Calculated properties

[BEEF-vdW] SrLiSF (P4/nmm): elastic constant C13 = 29.98 GPa, elastic constant C33 = 73.02 GPa, elastic constant C44 = 29.48 GPa, Poisson's ratio (Hill average) = 0.242, longitudinal speed of sound in a polycrystal = 5.139 km/s, transverse speed of sound in a polycrystal = 2.998 km/s
[SevenNet-0+D3(BJ) (machine-learned potential)] InGaS2Se (Cmc2_1), -2.25% [010] uniaxial strain, lateral dimensions fixed: lowest optical phonon at the zone centre (negative if imaginary) = 30.62 cm⁻¹
[DFT-HSE06] Ti3Cu2 (I4/mmm), under 8 GPa: density of states within about 0.2 eV of the Fermi level = 0.728 states/eV per atom
[vdW-DF2] SrGa2 (P6/mmm), at the lattice parameters of LaGa2: density of states within about 0.2 eV of the Fermi level = 0.560 states/eV per atom, mean Fermi velocity = 4.331 10⁵ m/s
[r²SCAN+rVV10] AlBN2 (Pm), under 5 GPa: volume = 9.0 Å³ per atom
[PET-OMat-S (machine-learned potential)] Be2SnGeAs4 (I-4), +2% biaxial strain in the (001) plane, other dimensions held: energy relative to the unstrained cell = 7.549 meV/atom, mean in-plane stress, positive in tension = 2.698 GPa
[r²SCAN+D3(BJ)] NaH2I (Pmmn): volume = 24.0 Å³ per atom
[WC] antifluorite Ca2Si, +4.5% axial strain in the [001] direction: volume = 30.7 Å³ per atom
[rMS-RPBEl] NbVF6 (I4/mmm): magnetic moment = 0.00 μB per atom
[DFT-PBEsol] NaZn4As3 (R-3m): density of states within about 0.2 eV of the Fermi level = 0.061 states/eV per atom
[HISS] LaFe2SiP (I4mm): calculated band gap = 0.00 eV
[r²SCAN+SOC] CaLa2Pt3 (P4/mmm): density of states within about 0.4 eV of the Fermi level = 0.480 states/eV per atom
[PET-OMat-S (machine-learned potential)] CaPtAl2 (R3m): lowest optical phonon at the zone centre (negative if imaginary) = 118.6 cm⁻¹
[PBEsol+SOC] GaAl2P3 (I-4m2), +2.4% axial strain in the [001] direction: calculated smallest direct gap = 1.795 eV
[DFT-PBEsol] Ca2MgSe3 (Immm): volume = 23.6 Å³ per atom
[DFT (LDA)] PbS2 (I4/mcm): formation energy = -0.44 eV per atom